MgPd$_5$Ag$_4$ (P4/mmm) was studied in r2SCAN+SOC, where its near-Fermi-level density of states (DOS, window half-width ≈ 0.2 eV) equals 0.249 states/eV per atom.
A film with its surfaces parallel to the (0001) planes of TiCo$_3$ (around 8 angstroms thick, outermost titanium swapped out for platinum) was studied in PBEsol+SOC (remark: doubtful), where its near-Fermi-level density of states (DOS, window half-width ≈ 0.2 eV) equals 1.110 states/eV per atom, its maximum atom-resolved spin moment equals 1.493 μ_B and its largest magnitude of the atomic orbital moment μ$_L$ equals 0.086 μ_B.
NiCu8 (I4/mmm) was studied in r2SCAN+rVV10, where its near-Fermi-level density of states (DOS, window half-width ≈ 0.2 eV) equals 0.304 states/eV per atom.
Within r2SCAN meta-GGA, the (100) surface of Sc5AsSe4 (Immm) (3.8 Å film) is found to have a near-Fermi-level density of states (DOS, window half-width ≈ 0.2 eV) of 0.880 states/eV per atom.
A (100)-oriented surface of Mg$_8$Bi (I4/mmm) (4.9 Å thick layer) was studied in MS-PBEl (remark: doubtful), where its near-Fermi-level density of states (DOS, window half-width ≈ 0.2 eV) equals 0.650 states/eV per atom.
Within HSE06 hybrid DFT, Ta$_3$Nb$_2$Fe (Cmmm) is found to have a near-Fermi-level density of states (DOS, window half-width ≈ 0.2 eV) of 0.928 states/eV per atom, a spin polarisation in the vicinity of the Fermi level of 3.50 % and a maximum atom-resolved spin moment of 2.812 μ_B.
Within r2SCAN meta-GGA, Co$_4$Cu (I4/m) is found to have a near-Fermi-level density of states (DOS, window half-width ≈ 0.2 eV) of 0.773 states/eV per atom, a spin polarisation in the vicinity of the Fermi level of -67.12 % and a maximum atom-resolved spin moment of 1.923 μ_B.
Ti2GaGe3 (Amm2) was studied in DFT-LDA, where its near-Fermi-level density of states (DOS, window half-width ≈ 0.2 eV) equals 0.334 states/eV per atom.
Within rev-vdW-DF2, MoAlN$_2$ (P3m1) is found to have a near-Fermi-level density of states (DOS, window half-width ≈ 0.2 eV) of 0.747 states/eV per atom and a mean magnitude of the group velocity on the Fermi surface of 2.321 10⁵ m/s.
Sc2Ir3Zn (P-3m1) was studied in r2SCAN meta-GGA, where its near-Fermi-level density of states (DOS, window half-width ≈ 0.2 eV) equals 0.305 states/eV per atom.
A (110)-oriented surface of FePt$_2$Zn (P4/mmm) (9.8 Å thick layer) was studied in DFT-LDA, where its near-Fermi-level density of states (DOS, window half-width ≈ 0.2 eV) equals 0.743 states/eV per atom, its spin polarisation in the vicinity of the Fermi level equals -45.77 % and its maximum atom-resolved spin moment equals 2.954 μ_B.
The (11-20) surface of Mo3RuCo2Si3 (P3m1) (3.9 Å film) was studied in r2SCAN meta-GGA, where its near-Fermi-level density of states (DOS, window half-width ≈ 0.2 eV) equals 0.879 states/eV per atom.
Within HSE06 hybrid DFT, a (110)-oriented surface of WTiO$_4$ (I4$_1$md) (11.9 Å thick layer) is found to have a near-Fermi-level density of states (DOS, window half-width ≈ 0.2 eV) of 0.297 states/eV per atom.
A (110)-oriented surface of Ta$_2$AuAl (P4/mmm) (6.0 Å thick layer) was studied in GGA-PBEsol, where its near-Fermi-level density of states (DOS, window half-width ≈ 0.2 eV) equals 0.864 states/eV per atom.
Within vdW-DF2, a (0001) film of Mn2Ga2Sn (about 15 Å thick (on the ordered crystal's own axes)) is found to have a near-Fermi-level density of states (DOS, window half-width ≈ 0.2 eV) of 0.753 states/eV per atom, a spin polarisation in the vicinity of the Fermi level of -27.09 % and a maximum atom-resolved spin moment of 2.454 μ_B.
Within optB88-vdW, a (110)-oriented surface of Ta$_5$W$_3$ (P4/mmm) (11.4 Å thick layer) is found to have a near-Fermi-level density of states (DOS, window half-width ≈ 0.2 eV) of 0.885 states/eV per atom.
Within r2SCAN meta-GGA, a (110)-oriented surface of Rh$_2$NiAl$_3$ (P4/mmm) (4.2 Å thick layer) is found to have a near-Fermi-level density of states (DOS, window half-width ≈ 0.2 eV) of 0.563 states/eV per atom.
The (110) surface of Ti2NbSb (P4/mmm) (9.7 Å film) was studied in r2SCAN meta-GGA, where its near-Fermi-level density of states (DOS, window half-width ≈ 0.2 eV) equals 0.880 states/eV per atom.
Within mBEEF, the (100) surface of PtAl3 (Pnma) (10.2 Å film) is found to have a near-Fermi-level density of states (DOS, window half-width ≈ 0.2 eV) of 0.353 states/eV per atom.
A (100)-oriented surface of PtAu$_3$In$_2$ (C2/m) (12.7 Å thick layer) was studied in DFT-LDA, where its near-Fermi-level density of states (DOS, window half-width ≈ 0.2 eV) equals 0.281 states/eV per atom.
Within r2SCAN meta-GGA, the (11-20) surface of ScPtNiGa (P-6m2) (6.2 Å film) is found to have a near-Fermi-level density of states (DOS, window half-width ≈ 0.2 eV) of 0.688 states/eV per atom.
Within r2SCAN+SOC, ScMo$_5$ (Cmmm) is found to have a near-Fermi-level density of states (DOS, window half-width ≈ 0.2 eV) of 0.553 states/eV per atom.
A (101) film of Ti2WSi2 (about 11 Å thick (on the ordered crystal's own axes), with Nb for the outermost Ti) was studied in HSE06 hybrid DFT, where its near-Fermi-level density of states (DOS, window half-width ≈ 0.2 eV) equals 0.310 states/eV per atom.
Within vdW-DF2, rutile VO$_2$ is found to have a near-Fermi-level density of states (DOS, window half-width ≈ 0.2 eV) of 0.497 states/eV per atom, a spin polarisation in the vicinity of the Fermi level of 99.30 % and a maximum atom-resolved spin moment of 1.043 μ_B.